Simulation summary

compound; space group; system; functional; remark; average electron effective mass [m_e]
Al₂InGaO₆; R3; under uniaxial strain of +1.6% in the [112̄0] direction; DFT (PBEsol); -; 0.30
CdGeO₂; P4mm; external pressure of 1 GPa; rev-vdW-DF2; doubtful: it relaxed to a cell whose proportions differ from the given one's by over 8%; 0.53
Pb₂ZrTiO₆; P4/mmm; external pressure of 6 GPa; r2SCAN meta-GGA; doubtful; 0.79
Cd₃Mg₄S₄Se₃; R3m; +2.4% (112̄0) biaxial strain, out-of-plane dimension fixed; DFT-LDA; -; 0.15
CdAs2O6; P-31m; -; PBE+D3(BJ); -; 0.25
NiAs-type MgTe; P6₃/mmc; -; BLYP; -; 0.27
CsRbPdBr₅Cl; Imm2; -; DFT (PBEsol); doubtful; 0.50
cubic CsO₄Cl; -; under uniaxial strain of +0.5% in the [110] direction; r2SCAN meta-GGA; -; 0.57
cubic PbTiO3; Pm-3m; -; DFT-LDA; doubtful; 0.67
MgZn₄O₅; R3m; +3% (0001) biaxial strain, out-of-plane dimension fixed; DFT (PBEsol); -; 0.17
Sn₂Zn₃O₅; Imm2; -; r2SCAN meta-GGA; -; 0.47
SnSi7C8; Cm; -; GFN1-xTB (tight binding); doubtful; 0.42
Al6P3AsSb2; Pm; -; revPBE; doubtful; 0.35
In2Au2O3S3; C2; -; PW91; -; 0.57
Mo₂S₃Te; P3m1; -4.5% isotropic strain within the (0001) plane; vdW-DF2; -; 0.52
Zn2SnSiO6; R3; -; optB88-vdW; -; 0.24
1T-SnSSe; -; +1.5% isotropic strain within the (0001) plane; PBE+D3(BJ); -; 0.31
HfGeSi₄N₈; F4̄3m; -; revPBE; -; 0.31
MgO; P4/mmm; -; optB88-vdW; -; 0.36
cubic LaAlO₃; Pm3̄m; +2.4% isotropic strain within the (001) plane; DFT (PBEsol); -; 0.51
InGa₃AlN₅; Imm2; -; DFT (PBE); -; 0.14
Ge₃Si₃N₈; R3; -; optB88-vdW; -; 0.34
BaSrZr2O6; Amm2; -; DFT (PBE); -; 0.54
empressite (AgTe); -; -; DFT (PBE); -; 0.20